Simulation summary

| Crystal | Space group | System | Functional | Result | experiment |
|---|---|---|---|---|---|
| germanium diselenide | #166 | - | r2SCAN+rVV10 | ρ_calc 5.57 g cm⁻³; ΔE vs. competing phases 129 meV atom⁻¹; cohesive energy per atom 3.33 eV per atom | GeSe2 (amorphous): density = 4.22 g/cm³; GeSe2 (phase not stated): cohesive energy = 3.14 eV per atom (heats of formation) |
| TeS2 | R-3m | - | r2SCAN+rVV10 | ρ_calc 4.25 g cm⁻³; ΔE vs. competing phases 89 meV atom⁻¹; cohesive energy per atom 2.80 eV per atom | - |
| Y8C3OS4 | #166 | - | DFT-r2SCAN | ρ_calc 4.99 g cm⁻³; ΔE vs. competing phases 11 meV atom⁻¹; cohesive energy per atom 6.26 eV per atom; density of states at the Fermi level 0.21 per eV per atom | - |
| Sr3Ni2Cu4P6 | #71 | - | DFT-r2SCAN | ρ_calc 5.42 g cm⁻³; ΔE vs. competing phases 41 meV atom⁻¹; cohesive energy per atom 4.08 eV per atom; density of states at the Fermi level 0.37 per eV per atom | - |
| pentamagnesium digallide | #72 | - | DFT-r2SCAN | ρ_calc 3.09 g cm⁻³; ΔE vs. competing phases -11 meV atom⁻¹; cohesive energy per atom 2.18 eV per atom; density of states at the Fermi level 0.34 per eV per atom | - |
| Zr6In2N | #225 | - | DFT-r2SCAN | ρ_calc 7.19 g cm⁻³; ΔE vs. competing phases 79 meV atom⁻¹; cohesive energy per atom 5.49 eV per atom; density of states at the Fermi level 0.92 per eV per atom | - |
| La2H3O | #224 | - | r2SCAN+rVV10 | ρ_calc 5.46 g cm⁻³; ΔE vs. competing phases 67 meV atom⁻¹; cohesive energy per atom 4.58 eV per atom; density of states at the Fermi level 0.40 per eV per atom | - |
| CuAlTeSe | #9 | - | r2SCAN+rVV10 | ρ_calc 5.12 g cm⁻³; ΔE vs. competing phases 15 meV atom⁻¹; cohesive energy per atom 3.82 eV per atom | - |
| digallium tritelluride | #9 | - | DFT-r2SCAN | ρ_calc 5.41 g cm⁻³; ΔE vs. competing phases -3 meV atom⁻¹; cohesive energy per atom 2.90 eV per atom | Ga2Te3 (F-43m): cohesive energy = 3.04 eV per atom (heats of formation); Ga2Te3 (zinc blende, F-43m): density = 5.57 g/cm³ |
| ordered ScSe0.25S0.75 | #65 | - | DFT-r2SCAN | ρ_calc 4.01 g cm⁻³; ΔE vs. competing phases 32 meV atom⁻¹; cohesive energy per atom 5.48 eV per atom; density of states at the Fermi level 0.46 per eV per atom | - |
| Ca8Fe5Al3O20 | #1 | - | r2SCAN+U | ρ_calc 3.89 g cm⁻³; ΔE vs. competing phases 13 meV atom⁻¹ | - |
| Ti4MoTe4 | I4/m | no spin | r2SCAN+rVV10 | ρ_calc 6.92 g cm⁻³; cohesive energy per atom 4.70 eV per atom; density of states at the Fermi level 0.722 per eV per atom | - |
| ordered W0.25Mo0.75 | #225 | - | DFT-r2SCAN | ρ_calc 12.47 g cm⁻³; ΔE vs. competing phases 1 meV atom⁻¹; cohesive energy per atom 6.21 eV per atom; density of states at the Fermi level 0.53 per eV per atom | - |
| iron diboride | #62 | - | DFT-r2SCAN | ρ_calc 6.07 g cm⁻³; ΔE vs. competing phases 40 meV atom⁻¹; cohesive energy per atom 5.80 eV per atom | - |
| KIn5S8 | #8 | - | r2SCAN+rVV10 | ρ_calc 4.39 g cm⁻³; ΔE vs. competing phases -6 meV atom⁻¹; cohesive energy per atom 3.66 eV per atom | - |
| stranskiite (CuZn2(AsO4)2) | - | - | r2SCAN+U | ρ_calc 5.03 g cm⁻³; ΔE vs. competing phases -17 meV atom⁻¹ | density = 5.23 g/cm³ (stranskiite) |